Formula	Symmetry	Case	Method	Remark	Substitution energy [eV]
Hf3Ge3N8	Imm2	C substituting for N (next to 2 Ge and 2 Hf), 1 in 16	MACE-MPA-0 (machine-learned potential)	-	2.67
trigonal Hf3S8Zr	#164	Hf-site Ta (Ta_Hf) (site 1 of 2), 1-in-9 replacement	DFT-PBE	doubtful: it includes the strain energy of another functional's geometry	2.17
orthorhombic N2NbTa	#25	N-site C (C_N) (next to 4 Nb and 2 Ta), 1-in-16 replacement	SevenNet-l3i5 (machine-learned potential)	-	1.80
trigonal S2Se3TeZn6	#156	Se-site P (P_Se) (site 1 of 3), 1-in-9 replacement	DFT (r2SCAN)	-	1.85
Ca2Mg3Si	R-3m	Ga substituting for Si, 1 in 4	SevenNet-0 (machine-learned potential)	-	-0.21
titanium dioxide-II	#60	O-site N (N_O), 1-in-16 replacement	DFT-PBE	-	4.91
orthorhombic Al4As3P	#38	Al-site Hg (Hg_Al) (next to 2 As and 2 P), 1-in-32 replacement	DFT-PBE	doubtful: it includes the strain energy of another functional's geometry	1.78
monoclinic Ni3Pd3Rb4S8	#5	Ni-site Al (Al_Ni) (site 3 of 3), 1-in-6 replacement	r²SCAN+rVV10	doubtful: it includes the strain energy of another functional's geometry	-0.28
orthorhombic disilicon dinitride oxide	#36	Si-site Ga (Ga_Si), 1-in-12 replacement	MACE-MPA-0 (machine-learned potential)	-	2.62
trigonal Al2GaP3	#156	Ga-site Cd (Cd_Ga), 1-in-4 replacement	DFT-PBEsol	doubtful: it includes the strain energy of another functional's geometry	1.47
HfTiC2	R-3m	Nb substituting for Ti, 1 in 7	DFT-PBEsol	doubtful: it includes the strain energy of another functional's geometry	0.12
Zn2GaAl3O8	R-3m	Li substituting for Zn, 1 in 4	DFT-PBEsol	-	1.09